ordered NiGe₀.₂₅Si₀.₇₅ in R3, -1.2% [1-100] uniaxial strain by MACE-MPA-0 (machine-learned potential) => energy relative to the unstrained cell 0.922 meV/atom, uniaxial stress, positive in tension -2.144 GPa